Computed values

tetragonal CaMgAu in P4/nmm was studied in r²SCAN, where its Im ε_inter at ħω = 3 eV equals 4.1 and its Im ε_inter at ħω = 5 eV equals 4.7.
tetragonal Ni6GeAs in P4/mmm was studied in r²SCAN, where its Im ε_inter at ħω = 3 eV equals 9.5 and its Im ε_inter at ħω = 5 eV equals 9.8.
Within r²SCAN, alpha-Na2MgPb is found to have an Im ε_inter at ħω = 0.5 eV of 4.6, an Im ε_inter at ħω = 0.75 eV of 4.7, an Im ε_inter at ħω = 1 eV of 8.4, an Im ε_inter at ħω = 1.25 eV of 11, an Im ε_inter at ħω = 1.5 eV of 25 and an Im ε_inter at ħω = 2 eV of 28.
Within r²SCAN, rhombohedral BaPdGaSn in R3m is found to have an Im ε_inter at ħω = 0.5 eV of 17, an Im ε_inter at ħω = 0.75 eV of 13, an Im ε_inter at ħω = 1 eV of 19, an Im ε_inter at ħω = 1.25 eV of 27, an Im ε_inter at ħω = 1.5 eV of 17 and an Im ε_inter at ħω = 2 eV of 12.
Within r²SCAN, rhombohedral Mo6Co7 in R-3m is found to have an Im ε_inter at ħω = 0.5 eV of 158, an Im ε_inter at ħω = 0.75 eV of 102, an Im ε_inter at ħω = 1 eV of 75, an Im ε_inter at ħω = 1.25 eV of 57, an Im ε_inter at ħω = 1.5 eV of 44 and an Im ε_inter at ħω = 2 eV of 28.
Within r²SCAN, tetragonal YScPd6 in P4/mmm is found to have an Im ε_inter at ħω = 3 eV of 16 and an Im ε_inter at ħω = 5 eV of 8.7.
monoclinic Ba2PtGaN in P2_1/m was studied in r2SCAN+rVV10, where its Im ε_inter at ħω = 3 eV equals 13 and its Im ε_inter at ħω = 5 eV equals 5.7.
trigonal VCrC in P3m1 was studied in r²SCAN, where its Im ε_inter at ħω = 3 eV equals 20 and its Im ε_inter at ħω = 5 eV equals 8.6.
rhombohedral Ba3Pd8In in R3m was studied in r²SCAN, where its Im ε_inter at ħω = 3 eV equals 11 and its Im ε_inter at ħω = 5 eV equals 7.1.
SrRhN in P42/mmc was studied in r²SCAN, where its Im ε_inter at ħω = 0.5 eV equals 29, its Im ε_inter at ħω = 0.75 eV equals 13, its Im ε_inter at ħω = 1 eV equals 7.5, its Im ε_inter at ħω = 1.25 eV equals 6.3, its Im ε_inter at ħω = 1.5 eV equals 5.3 and its Im ε_inter at ħω = 2 eV equals 3.4.
Within r²SCAN, tetragonal Sr2La4Sn3O2 in I4/mmm is found to have an Im ε_inter at ħω = 0.5 eV of 20, an Im ε_inter at ħω = 0.75 eV of 17, an Im ε_inter at ħω = 1 eV of 12, an Im ε_inter at ħω = 1.25 eV of 13, an Im ε_inter at ħω = 1.5 eV of 11 and an Im ε_inter at ħω = 2 eV of 10.
tetragonal Hf2In5 in P4/mbm was studied in r²SCAN, where its Im ε_inter at ħω = 3 eV equals 20 and its Im ε_inter at ħω = 5 eV equals 9.5.
Within r²SCAN, ScHf5N5 in C2/m is found to have an Im ε_inter at ħω = 3 eV of 8.3 and an Im ε_inter at ħω = 5 eV of 5.3.
orthorhombic ZrPdAl2 in Pnma was studied in r²SCAN, where its Im ε_inter at ħω = 0.5 eV equals 42, its Im ε_inter at ħω = 0.75 eV equals 32, its Im ε_inter at ħω = 1 eV equals 34, its Im ε_inter at ħω = 1.25 eV equals 35, its Im ε_inter at ħω = 1.5 eV equals 33 and its Im ε_inter at ħω = 2 eV equals 26.
tetragonal Ti3Ni2Ru in P4/mmm was studied in r²SCAN, where its Im ε_inter at ħω = 3 eV equals 24 and its Im ε_inter at ħω = 5 eV equals 13.
tetragonal BaPtGe2Si in I4mm was studied in r²SCAN, where its Im ε_inter at ħω = 0.5 eV equals 57, its Im ε_inter at ħω = 0.75 eV equals 24, its Im ε_inter at ħω = 1 eV equals 29, its Im ε_inter at ħω = 1.25 eV equals 26, its Im ε_inter at ħω = 1.5 eV equals 14 and its Im ε_inter at ħω = 2 eV equals 15.
Ca2LaCu4Si4 in Immm was studied in r²SCAN, where its Im ε_inter at ħω = 0.5 eV equals 41, its Im ε_inter at ħω = 0.75 eV equals 27, its Im ε_inter at ħω = 1 eV equals 25, its Im ε_inter at ħω = 1.25 eV equals 19, its Im ε_inter at ħω = 1.5 eV equals 14 and its Im ε_inter at ħω = 2 eV equals 11.
Within r²SCAN, tetragonal Fe2MnGa in I4/mmm is found to have an Im ε_inter at ħω = 0.5 eV of 80, an Im ε_inter at ħω = 0.75 eV of 54, an Im ε_inter at ħω = 1 eV of 40, an Im ε_inter at ħω = 1.25 eV of 29, an Im ε_inter at ħω = 1.5 eV of 28 and an Im ε_inter at ħω = 2 eV of 27.
Within r²SCAN, orthorhombic AuSn5 in Cmmm is found to have an Im ε_inter at ħω = 0.5 eV of 164, an Im ε_inter at ħω = 0.75 eV of 101, an Im ε_inter at ħω = 1 eV of 69, an Im ε_inter at ħω = 1.25 eV of 44, an Im ε_inter at ħω = 1.5 eV of 33 and an Im ε_inter at ħω = 2 eV of 24.
Within r²SCAN, tetragonal Mg2AgSn in P4/mmm is found to have an Im ε_inter at ħω = 3 eV of 9.0 and an Im ε_inter at ħω = 5 eV of 2.3.
Within r²SCAN, PtZnGa in Cm is found to have an Im ε_inter at ħω = 3 eV of 6.3 and an Im ε_inter at ħω = 5 eV of 5.3.
Within r²SCAN, YSc2Ni2 in P4/mbm is found to have an Im ε_inter at ħω = 0.5 eV of 88, an Im ε_inter at ħω = 0.75 eV of 41, an Im ε_inter at ħω = 1 eV of 34, an Im ε_inter at ħω = 1.25 eV of 30, an Im ε_inter at ħω = 1.5 eV of 31 and an Im ε_inter at ħω = 2 eV of 18.
YAu2Zn4 in Cmmm was studied in r²SCAN, where its Im ε_inter at ħω = 3 eV equals 12 and its Im ε_inter at ħω = 5 eV equals 4.6.
Within r²SCAN, tetragonal BaPdAuGe2 in P4/nmm is found to have an Im ε_inter at ħω = 3 eV of 6.1 and an Im ε_inter at ħω = 5 eV of 6.7.